compound  space group  case  theory  remark  result
W3AlMo2N6  Cm  neutral N vacancy (next to 1 Al, 1 Mo and 4 W), 36-atom cell  r²SCAN  -  average DOS within approximately ±0.4 eV of the Fermi level 0.324 states/eV per atom
Ta2NbVO8  C222  -  GGA-PBEsol  -  average DOS within approximately ±0.4 eV of the Fermi level 0.448 states/eV per atom; spin polarization near EF 57.77 %; maximum spin magnetic moment on a single atom 2.274 μB
L10 PdPt  P4/mmm  neutral Pt-on-Pd antisite, 32-atom cell  GGA-PBE  doubtful  average DOS within approximately ±0.4 eV of the Fermi level 1.559 states/eV per atom
ZrTa4C5  R-3m  -  GGA-PBEsol  -  average DOS within approximately ±0.4 eV of the Fermi level 0.291 states/eV per atom
BaHfCCl  R3m  Sr_Ba defect, with 25% strontium  rSCAN  -  average DOS within approximately ±0.4 eV of the Fermi level 0.361 states/eV per atom
TaW2S6  -  sheet  PBE+SOC  -  average DOS within approximately ±0.4 eV of the Fermi level 0.338 states/eV per atom
WTiSi2  Pmm2  -  r²SCAN  -  average DOS within approximately ±0.4 eV of the Fermi level 0.384 states/eV per atom
VSe2  P-3m1  under +1.5% of biaxial strain in the (0001) plane  DFT-LDA  -  average DOS within approximately ±0.4 eV of the Fermi level 0.721 states/eV per atom; maximum spin magnetic moment on a single atom 0.057 μB